Calculated properties

compound & symmetry & case & theory & remark & result \\
\hline
FeIn$_{5}$Zr$_{6}$ & Immm, No. 71 & - & r2SCAN & - & D(E) averaged from about 0.4 eV below to about 0.4 eV above E$_{F}$ 0.769 states/eV per atom; DOS spin polarization near E$_{F}$ -1.69 %; largest on-site spin moment 2.820 Bohr magnetons \\
Ba$_{2}$CaSe$_{6}$Ta & C2/m, No. 12 & - & PBEsol & - & enthalpy of formation -1.39 eV atom⁻¹ \\
PdSnU & P6$_{3}$/mmc, No. 194 & - & HSE06 & - & net spin moment 1.03 μB/atom \\
C$_{6}$F$_{8}$O$_{4}$ & P$\bar{1}$, No. 2 & +3% uniaxial strain along [100], other dimensions held & HSE06+D3 & - & avg. NN distance r$_{NN}$ 1.302 angstrom; shortest bond length from O to its first coordination sphere 1.195 angstrom; distance from O to its farthest first-shell neighbor 1.382 angstrom \\
CdCu$_{2}$Se$_{2}$SiTe$_{2}$ & C2, No. 5 & - & PBEsol & - & mean atomic volume 24.5 A^3/atom \\
La3Cu & Cmcm & - & PET-OMat-S (machine-learned potential) & - & mean atomic volume 30.5 A^3/atom \\
AuCrS2 & P2/c & - & LDA & not the ground state; doubtful: it includes the strain energy of another functional's geometry & enthalpy of formation -0.44 eV atom⁻¹ \\
CoNiSi$_{2}$Ta$_{2}$ & R$\bar{3}$m, No. 166 & - & PBEsol & without LO-TO splitting & highest phonon wavenumber at q = 0 (without LO–TO splitting) 341 cm-1 \\
Li2Pb2Se3 & C2/m & on the lattice of Li2Sn2Se3 & PBEsol & - & modulus of rigidity (Hill average) 16.09 GPa; VRH Young's modulus 41.22 GPa; Voigt-Reuss-Hill Poisson ratio ν$_{VRH}$ 0.281; longitudinal wave velocity of the polycrystalline aggregate 2.799 km s⁻¹; transverse sound velocity v$_{t}$ of the polycrystalline aggregate 1.545 km s⁻¹; Debye temperature from elastic wave velocities 179.2 K \\
Au$_{6}$NiV & P4/mmm, No. 123 & - & PBEsol & - & net spin moment 0.00 μB/atom \\
Pb4ZnS5 & I4 & - & r2SCAN & - & enthalpy of formation -0.65 eV atom⁻¹ \\
La$_{3}$N$_{5}$O$_{2}$Ta$_{2}$ & I4/mmm, No. 139 & - & HSE06 & - & calculated lowest direct band-gap energy E$_{dir}$ 1.409 eV \\
CuPdTi$_{8}$Zn$_{2}$ & I4/mmm, No. 139 & - & PET-OMAD-S (machine-learned potential) & - & mean atomic volume 15.5 A^3/atom \\
La$_{3}$MgN & Pmmm, No. 47 & -2% biaxial strain in the (010) plane & r2SCAN+SOC & - & calculated band gap E$_{g}$ 0.00 eV \\
BaAl2B2O7 & Cmcm & - & r2SCAN & - & CBM effective mass 0.46 m₀ \\
Y4Ru4Ga & C2/m & - & r2SCAN+rVV10 & - & D(E) averaged from about 0.2 eV below to about 0.2 eV above E$_{F}$ 0.741 states/eV per atom \\
AlBa$_{2}$BrO$_{3}$ & P4/nmm, No. 129 & - & PBEsol & - & CBM effective mass 0.55 m₀ \\
Nb3GaC2 & P63/mmc & - & r2SCAN & - & D(E) averaged from about 0.4 eV below to about 0.4 eV above E$_{F}$ 0.288 states/eV per atom \\
LaNi$_{4}$Si & Cmmm, No. 65 & - & r2SCAN & - & enthalpy of formation -0.52 eV atom⁻¹ \\
Co$_{6}$NbTi$_{5}$ & Cmmm, No. 65 & at 2 GPa & r2SCAN & - & unit-cell edge length a 4.224 angstrom; lattice parameter b 12.68 angstrom; c-axis length 5.997 angstrom; theoretical density 7.089 g/cm³; avg. NN distance r$_{NN}$ 2.568 angstrom; shortest bond length from Co to its first coordination sphere 2.557 angstrom \\
GaTi$_{5}$ & Cmmm, No. 65 & - & r2SCAN & - & mean atomic volume 16.6 A^3/atom \\
AlGaMn$_{2}$ & P4/mmm, No. 123 & - & PBEsol & - & D(E) averaged from about 0.2 eV below to about 0.2 eV above E$_{F}$ 0.804 states/eV per atom; Fermi-surface average of v$_{F}$ 2.471 10⁵ m/s; DOS spin polarization near E$_{F}$ -71.13 %; modulus of rigidity (Hill average) 49.07 GPa; VRH Young's modulus 134.2 GPa; elastic constant C$_{11}$ 180.2 GPa \\
As$_{2}$Mo & Cmc2$_{1}$, No. 36 & -2% biaxial strain in the (001) plane & r2SCAN & - & distance from As to its farthest first-shell neighbor 2.588 angstrom; lattice strain Δd/d$_{0}$ of the (001) planes 1.542 % \\
Au$_{2}$SiTe$_{3}$ & Cm, No. 8 & - & PBEsol & - & D(E) averaged from about 0.4 eV below to about 0.4 eV above E$_{F}$ 0.397 states/eV per atom \\